| Formula | Symmetry | System | Functional | Remark | Result |
|---|---|---|---|---|---|
| step SiH2I2* → SiHI2* + H* on EtCp-precovered CoSi(100) (Co/Si termination, 1.9 EtCp nm⁻²) | - | 1.56 nm² cell | harmonic transition-state theory on rev-vdW-DF2 | this method missed its lab check on clean surfaces' barriers | log10 of the reverse reaction rate per site in s⁻¹ at unit coverages and 300 °C 10.5; log10 of the reactive sticking probability at 300 °C, assuming no blocking by the layer 0.0 |
| regular Si-Ge bond near the interface of SiO2 on Ge(001) | - | 0.2 Å into the amorphous SiO2 from interface 2, total charge 0, reaction: Si-Ge + HF → Si-F + H-Ge | HSE06 + transition-state theory with a kT/h prefactor | one path at one site in one model; an end point may not be fully relaxed; more than one step, with one saddle converged; not checked against measurements | log10 of the backward rate constant in s⁻¹, including ZPE correction, at 125 °C -9.0; log10 of the backward rate constant in s⁻¹, including ZPE correction, at 400 °C 0.2 |
| molybdenum disilicide | I4/mmm, tetragonal | cadmium interstitial migration | PBEsol on r2SCAN geometries | not checked against measurements; may not be converged with the cell's size; a lower, disordered structure isn't counted | formation energy of the highest transition state for Cd migration, referenced to bulk Cd 8.28 eV |
| amorphous ternary oxide containing gallium and zinc in a mole ratio of 2 to 1 | - | O atom (bonded to 2 Ga and 1 Zn at 1.83 to 2.12 Å), defect-free, quenched sample 6 | r2SCAN with semicore states | such values missed their lab check; a learned potential made the glass | ¹⁷O C_Q 4.01 MHz |
| gas-phase ligand exchange between MoO(CH3)2Cl2 and Al(CH3)3 to form MoO(CH3)3Cl and Al(CH3)2Cl | - | - | CCSD(T)//ωB97X-D3(BJ) | not checked against measurements | enthalpy change from reactants to products at 298 K -60.8 kJ mol⁻¹ |
| HfO2 | Pca21 | Ti on Hf's site, charge +2, spin 1, about C1 symmetry, nucleus: O with 1 Ti at 2.07 Å, 2 Hf at 2.14 to 2.31 Å and 1 O at 2.24 Å, 2.62 Å from the atom with the most spin | r2SCAN on HSE06 geometries | a lower, rearranged state exists; the electron may be partly the host's own | ¹⁷O quadrupole coupling constant -6.01 MHz; spin density integrated over the atom's Voronoi cell 0.504 electrons |
| clean c-TaN(100) with a distorted structure | - | C atom (bonded to 3 H and C; one of 2 alike) of intact adsorbed AlMe2(OiPr), coverage 0.65 per nm² | r2SCAN+rVV10 | the thin slab distorts; the surface is metastable, as it has a lower form | d_C-H 1.09 Å; C–C bond length 1.52 Å; perpendicular height above the outermost heavy atom of the adsorbate-free substrate 3.2 Å |
| ZnO (space group P63mc) doped with 1.2×10²¹ cm⁻³ Re (2.78% of the Zn sublattice) | - | periodic array of neutral dopants, at the undoped r2SCAN lattice, site symmetry 1, no spin-orbit coupling | r2SCAN meta-GGA | not checked against measurements; another form is close in energy, and other methods may prefer it | calculated mean position of the third-lowest in-gap impurity band in the majority-spin channel above Ev 1.21 eV; calculated bottom of the third-lowest majority-spin impurity band in the gap (above the valence band edge) 1.14 eV; calculated top of the third-lowest majority-spin impurity band in the gap (above the valence band edge) 1.28 eV; f_occ of the third-lowest majority-spin impurity band in the gap 100 %; share on Re of the third-lowest majority-spin impurity band in the gap 61 %; share on Re's neighbors of the third-lowest majority-spin impurity band in the gap 23 % |
| HfO2 on GaN(0001) | - | O atom (bonded to 1 Ga at 1.97 Å and 2 Hf at 2.05 to 2.11 Å; 2.3 Å from the defect's centre; 1.0 Å into the amorphous HfO2 from the interface at the Ga face (0001) of GaN) at an O vacancy (charge +2; 2.5 Å into the amorphous HfO2 from the interface at the Ga face (0001) of GaN) in a stack | r2SCAN ΔSCF on HSE06 geometries | atoms' shifts narrowly missed their lab check; one small model of the interface | O 1s CLS vs. mean BE inside defect-free a-HfO2 0.83 eV |
| amorphous In-Zn oxide (In:Zn = 2:1) | - | In atom (bonded to 6 O at 2.03 to 2.59 Å), defect-free, quenched sample 4 | LAK on r2SCAN geometries | such values missed their lab check, which had only other elements; a learned potential made the glass | indium-115 quadrupolar coupling C_Q -349 MHz |
| single chromium atom on the (10-10) face of ruthenium | - | - | GGA-PBEsol | - | adatom–Ru bond length (shortest) at the lowest-barrier diffusion transition state 2.24 Å; adatom height at the transition state of the easiest hop, relative to the clean surface's outermost atom 1.45 Å; Bader charge at the saddle point of the lowest-barrier hop 0.59 e; unsigned Hirshfeld spin moment of the adatom in the transition state for the easiest hop 3.26 μB |
| amorphous In-Ga-Zn oxide (In:Ga:Zn = 1:4:1) | - | O atom (bonded to 3 Ga at 1.82 to 2.03 Å), defect-free, quenched sample 4 | r2SCAN with semicore states | such values missed their lab check; a learned potential made the glass | ¹⁷O C_Q -4.17 MHz |
| the third transition state in the aqueous cleavage of the Si-N bond of SiF2-NH in the ring SiF2NH(SiH2NH)3 (a cluster model of silicon nitride) by F⁻ | - | 3 further explicit waters, etchant at 1 mol/L, associative path; at this point: Si-F forms | ωB97M-V/SMD//B3LYP-D4 | - | Wiberg bond index (WBI) for the Si-N bond to the departing group 0.47; partial charge on the central Si from IAO population analysis 1.87 e; net atomic charge of the leaving N from IAO population analysis -0.93 e; WBI(Si–F, forming) 0.15 |
| bare Ta(110) | - | C atom (bonded to H, N and C, and to Ta of the surface; C-N 1.45 Å, C-C 1.50 Å, C-surface Ta 2.35 Å) of intact adsorbed pyridine, coverage 0.81 per nm² | r2SCAN ΔSCF on r2SCAN+rVV10 geometries | its lab check passed, but had no case like this | binding energy of the C 1s photoemission line (zero at the Fermi level, calibrated using one measured line) 284.63 eV |
| reaction HfCp2Cl2* → Hf(cyclo[CCHCHCHCH])CpCl2* + H* on Si-terminated HfSi(210) (axes b < c < a) | - | - | rev-vdW-DF2 | this method puts whole depositions too far uphill; an adsorbate's ring lies on the surface, and has nearly left its metal | surface reaction energy ΔE, each adsorbate in its own cell -0.05 eV |
| hafnon (hafnium silicate) | - | silicon–silicon complex (Si_Hf–Si_Hf), charge +3, C1 symmetry, local vibrational mode: the 3rd highest of 4 found about its light atoms, in a phonon gap | r2SCAN meta-GGA | its lab check passed, but had no case like this; further local modes may be missing | vibrational isotope shift Δν in the harmonic approximation with both Si atoms of the complex changed from ²⁸Si to ³⁰Si -5.2 cm-1 |
| wurtzite GaN | P63mc | Zn on Ga's site next to a vacancy of Ga, net spin 0 μB at charge 0 and 1 μB at charge -1, in a metastable form at charge -1 | DD-r2SCAN + one-dimensional multiphonon theory with HSE06 coupling | the same atoms are lower as another defect; such values missed their lab check badly, and real capture can be far faster | σn (direct multiphonon, 300 K, q = 0) 7.2e-16 cm² |
| a-SiOₓ (x = 1.75, Si40O70 model) | - | reaction Si-Si + HCl → Si-Cl + H-Si of one molecule with one Si-Si bond, at one 2.35 Å bond picked for a low transition state, with the attacked Si bonded to 3 O and 1 Si, and the leaving Si to 3 O and 1 Si at angles of 105°, 112° and 116° to the bond | PBE0-D3(BJ) on r2SCAN+rVV10 geometries | barely checked against measurements; the glass is a bond-switching model; other bonds change too; probably about 0.2 eV too low, to judge by coupled cluster on molecules | ΔE‡ (relative to the separated gas molecule and glass) 1.10 eV; reaction barrier measured from the molecule's most stable state beside the bond 1.55 eV |
| wet-etch reaction in which aqueous NH2O⁻ breaks the Ge-Ge bond of germanium modeled as a GeH(GeH3)2-GeH3 cluster | - | 3 further explicit waters, etchant at 1 mol/L, direct path with no adduct | PBE0-D3(BJ)/SMD//B3LYP-D4 | this method missed its lab check; the change with temperature is unreliable; ωB97M-V's barriers for Ge and SiGe are far above those from measured etch rates | log₁₀(k_TST/s⁻¹) per bond (80 °C, [etchant] = 1 M) -7.6 |
| Rh(acac)(CO)2* → Rh(acac)(CO)* + CO* on Rh(211) with 11.2 H per nm² preadsorbed | - | 1.78 nm² cell, acac: acetylacetonate | rev-vdW-DF2 | - | Rh-C bond length in the transition state (breaking bond) 2.46 Å; imaginary frequency of the transition state (magnitude, rigid slab) 161 cm-1; transition-state net Bader charge of the adsorbate -0.52 e; zero-point energy correction to the forward activation energy -0.02 eV |
| silicon | - | bismuth–platinum complex (Bi_Si–Pt_Si), charge 0, spin 1/2, about Cs symmetry, nucleus: Si with 4 Si at 2.35 to 2.36 Å, 3.47 Å from the atom with the most spin | DD-PBE0 on HSE06 geometries | the ground state is unsure | spin density integrated over the atom's Voronoi cell 0.035 electrons |
| cubic Y2O3 | Ia-3 | Al on Y's site, charge +2, spin 1, on the Y site with 6 O at a mean 2.28 Å, about C2 symmetry, nucleus: Y with 6 O at 2.22 to 2.43 Å, 2.24 Å from the atom with the most spin, mean of 2 alike | PBEsol on HSE06 geometries | the isotropic part lacks core polarization | ⁸⁹Y Fermi contact coupling a_iso 3.70 MHz; ⁸⁹Y dipolar hyperfine coupling constant T (A∥ = A_iso + 2T) 0.09 MHz |
| a shorted capacitor of polar (Pca21) Hf0.5Zr0.5O2 (001) between RuAl(110) electrodes | - | 8 cation planes thick, ordered alloy, CsCl-type RuAl strained to fit the film, abrupt single-domain model, polarization counted from cubic fluorite, with 1/2 O removed for each outermost cation at its top interface, polarized away from the top interface | PBEsol on r2SCAN+rVV10 geometries | not checked against measurements | internal electric field along the film normal (positive along the polarization) 2.0 MV/cm |
| aqueous [TiO(C9H6NO)(OH)3]²⁻ | - | distorted octahedral, singlet, ligand bound by 1 phenolic O and 1 ring N; ligand, in any protonation state: 8-hydroxyquinolinate | B3LYP-D4/C-PCM with no outer waters | - | largest harmonic vibrational wave number ν̃ 3816 cm-1 |
| the reaction Mo(acac)* + O* → Mo* + CH3C(O)2CHC(CH3)O* on Mo(111) | - | acac: acetylacetonate | rev-vdW-DF2 | this method missed its lab check; the saddle is only one stage's, and another may be higher; DFT didn't follow the whole path | Ea relative to separately adsorbed reactants 1.72 eV |
| Si32C16O48H32 model of organosilicate glass (SiCOH) in which one bridge in four is CH2 | - | reaction Si-C + HBr → Si-Br + H-C of one molecule with one Si-C bond, at one 1.87 Å bond picked for a low transition state, with the attacked Si bonded to 2 O and 2 C, and the leaving C to 2 H and 2 Si at angles of 109°, 110° and 111° to the bond | r2SCAN+rVV10 | not checked against measurements; the glass is a bond-switching model | energy of the pre-reaction complex relative to the gas-phase molecule and the bare glass -0.51 eV |
| gas-phase reaction Ta(NH2)2Br3 + NH3 → Ta(NH2)3Br2 + HBr | - | - | transition-state theory with Eckart tunneling on r2SCAN-D4//ωB97X-D3(BJ) | the same calculation in ωB97M-V missed its lab check on rates | log₁₀ of the second-order rate constant (cm³ molecule⁻¹ s⁻¹) in the infinite-pressure limit at 100 °C -17.3; log₁₀ of the second-order rate constant (cm³ molecule⁻¹ s⁻¹) in the infinite-pressure limit at 200 °C -16.1; log₁₀ of the second-order rate constant (cm³ molecule⁻¹ s⁻¹) in the infinite-pressure limit at 300 °C -15.5; log₁₀ of the second-order rate constant (cm³ molecule⁻¹ s⁻¹) in the infinite-pressure limit at 400 °C -15.2 |
| alpha-Al2O3 | R-3c | interstitial Ta, charge -1, spin 1, about C1 symmetry, nucleus: Ta with 5 O at 2.14 to 2.23 Å and 2 Al at 2.34 Å, part of the defect and with the most spin | HSE06 hybrid DFT | transition-metal guests' couplings missed their lab check; this charge is never the stable one; the ground state is unsure; much of the isotropic part may be the PAW potential's error; the PAW potential made test molecules' isotropic parts too large; the orbital term is left out, and may be large; the isotropic part lacks core polarization; in a test radical the isotropic part was over 25% off the all-electron value | Fermi contact term of the ¹⁸¹Ta hyperfine coupling -191 MHz |
| α-cristobalite SiO2(101) with 4.9 single silanols per nm² | - | gain peak (mostly the C-O stretch of CO bonded to Ru; the higher in wavenumber of 2 such) in the infrared difference spectrum (after less before, reacting groups only, field normal to the surface, 20 cm-1 line width) of the step Ru(chd)(CO)3 → Ru(chd)(CO)2* + CO (chd = 1,3-cyclohexadiene), 1.6 nm² cell | r2SCAN+rVV10 | not checked against measurements; the product may have lower forms | height-matched single-line IR intensity gained per simulation cell 90 km/mol |
| LiIr3 | Imm2, orthorhombic | - | RPBE | not checked against measurements | ballistic conductance per unit area across the (001) plane 0.816 ×10¹⁵ S/m²; ballistic conductance per unit area across the (100) plane 1.15 ×10¹⁵ S/m²; ballistic conductance per unit area across the (010) plane 0.697 ×10¹⁵ S/m²; ballistic conductance per unit area across the (110) plane 1.13 ×10¹⁵ S/m²; ballistic conductance per unit area across the (101) plane 1.08 ×10¹⁵ S/m²; ballistic conductance per unit area across the (011) plane 0.822 ×10¹⁵ S/m² |
| free sheet of graphene | - | one impact of a neutral 25 eV Ar atom, incident along the normal, on a line that passes 0.76 Å from C at the top and 0.86 Å from C at the top, slab at 0 K, depths below the host's highest atom, negative above it | r2SCAN molecular dynamics | one trajectory, not a mean | potential energy change at 1.2 fs -0.03 eV; potential energy change at 7.1 fs 0.28 eV; potential energy change at 13.1 fs 2.77 eV; potential energy change at 20 fs 10.68 eV; potential energy change at 23.6 fs 13.53 eV; potential energy change at 46.2 fs 13.61 eV |
| Si/Ti-terminated (131) surface of C54-structured TiSi2 containing one Mg-on-Si point defect at a depth of 0.5 Å | - | axes a < b < c | rev-vdW-DF2 | this method missed its lab check on pure metals | substitution energy E_sub (Mg on the Si site, elemental solid reference states) 0.42 eV; seg. energy (ref. like site at depth 4.6 Å, negative favors this site) -1.10 eV |